Calculated properties

We ran DFT-r2SCAN on rhombohedral YbPu(BO<sub>3</sub>)<sub>2</sub> (R-3) and found that its cell volume per atom is 12 Å^3/atom.
When hexagonal BaAgBi (P-6m2) is calculated with r2SCAN+rVV10, the abs. cross section per particle volume (small sphere in water, 400–700 nm) is 13 μm²/μm³ and the abs. cross section per particle volume (small sphere in water, 700–1350 nm) is 1.9 μm²/μm³.
We ran r2SCAN+rVV10 on K2 Sc2 Te6 U1 (C2/m, no. 12) and found that its hole effective mass along [100] is 0.38 m_e, its b-axis hole mass m<sub>h</sub>,b is 0.83 m_e and its hole effective mass m<sub>h</sub>* normal to the (001) plane is 13 m_e.
We ran r2SCAN shifted to the HSE06 gap on rhombohedral Rb<sub>2</sub>CdP<sub>2</sub>O<sub>6</sub> (R-3m) and found that its ordinary-ray index of refraction at a wavelength of 589 nm is 1.72 and its refractive index along the c axis at 589 nm is 1.73.
We ran DFT-r2SCAN on tetragonal Y<sub>4</sub>ZrIr<sub>5</sub> (P4/mmm) and found that its Y 4d contribution to N(E<sub>F</sub>) in states per eV per Y atom is 0.18, its Zr 4d contribution to N(E<sub>F</sub>) in states per eV per Zr atom is 0.45 and its Ir 5d contribution to N(E<sub>F</sub>) in states per eV per Ir atom is 0.36.
We ran DFT-r2SCAN on tetragonal Ag<sub>6</sub>Se<sub>2</sub>S (P4<sub>2</sub>/mnm) and found that its avg. Bader charge (Ag) is 0.31 e, its avg. Bader charge (Se) is -0.55 e and its avg. Bader charge (S) is -0.73 e.
When tetragonal DyS<sub>2</sub> (P4/nmm) is calculated with DFT-r2SCAN, the NN S–S separation is 2.73 Å and the minimum dysprosium–sulfur bond distance d<sub>min</sub> is 2.83 Å.
When Sr2SnSe3 (Immm) is calculated with r2SCAN+rVV10 shifted to the HSE06 gap, the refractive index n along [100] at λ = 589 nm is 2.95, the n<sub>b</sub>(589 nm) is 6.23 and the refractive index along the c axis at 589 nm is 2.91.
We ran DFT-r2SCAN on Y4IrSn3 (Pmm2) and found that its elastic stiffness C44 is 29.5 GPa, its elastic stiffness C55 is 28.3 GPa and its elastic stiffness C66 is 66.0 GPa.
When trigonal SrTiTeO<sub>6</sub> (P312) is calculated with DFT-r2SCAN, the m<sub>e</sub>* is 0.96 m_e.
When YbAl2S4 (Cccm) is calculated with DFT-r2SCAN, the cell volume per atom is 22 Å^3/atom.
We ran DFT-r2SCAN on orthorhombic RaPaO<sub>3</sub> (Pnma) and found that its m<sub>e</sub>* along b is 0.33 m_e, its electron mass parallel to the a-axis is 0.35 m_e and its m<sub>e</sub>*[001] is 0.43 m_e.